DFT results

[r2SCAN molecular dynamics] SiC (No. 186), lattice Si atom given an initial recoil energy, 4H, one of the inequivalent sites, 4 bonds to C, 192-atom cell, T = 0 K, recoil ~3° off [000-1], 68° off the vector to a bonded neighbor, impact parameter b = 0.2 Å for C lying 3.1 Å ahead, E_PKA = 42.8 eV, single run: E_kin of the PKA at 413.72 fs = 0.05 eV
[r2SCAN molecular dynamics] AlAs (No. 216), lattice Al atom given an initial recoil energy, single 24.8 eV recoil event, 4 As nearest neighbours, 144-atom supercell at 0 K, initial velocity ~3° from [111] and 3° from the vector to one of those neighbours, aimed to miss the As atom 2.5 Å ahead by 0.1 Å: E_kin of the PKA at 409.22 fs = 0.07 eV, E_kin of the PKA at 608.88 fs = 0.04 eV